First-principles data

Q: What does MS-PBEl give for Co substituting for Al (site 3 of 3) in TiAl2 (space group Cmmm) (1 in 24) (remark: doubtful: it includes the strain energy of another functional's geometry)?
A: The energy of substitution is 0.53 eV.